DFT results

crystal & space group & case & functional & result \\
\hline
zirconium disilicide (ZrSi$_{2}$) & Cmcm, no. 63 & bound S–vacancy pair, with the vacancy on the Si site,, lowest in energy of the symmetry-distinct Si sites, S coordination: 8 Si + 4 Zr & r2SCAN & Bader charge of S -1.06 e; Bader volume of S 19.6 Å³ \\
trinickel silicide (Ni$_{3}$Si) & Pm$\bar{3}$m, no. 221 & bound S–vacancy pair, with the vacancy on the Ni site,, S coordinated by 11 Ni and 1 Si, one Si displaced from its lattice site onto the Ni sublattice & r2SCAN & Bader charge of S -0.60 e; Bader volume of S 13.1 Å³ \\
zinc-blende ZnS & - & Zn-site vacancy neighboring a Zn-site vacancy, in the q = -2 charge state & r2SCAN & Bader charge of S (one atom 1.7 Å from the defect's centre) -0.41 e; Bader charge of S (mean over 2 atoms 2.9 Å from the defect's centre) -0.90 e; Bader charge of S (mean over 2 atoms 3.0 Å from the defect's centre) -0.90 e; Bader charge of Zn (mean over 2 atoms 3.2 Å from the defect's centre) 0.93 e; Bader charge of Zn (mean over 2 atoms 3.3 Å from the defect's centre) 0.93 e; Bader charge of S (one atom 3.4 Å from the defect's centre) -0.50 e \\
clean Ge(100)-p(2×2) surface with asymmetric dimers & - & S atom (bonded to H and C, and to Ge of the surface) of intact adsorbed MeSH, adsorbate coverage of 0.78 per nm² & r2SCAN on r2SCAN+rVV10 geometries & Bader charge of S (ground state) 0.00 e \\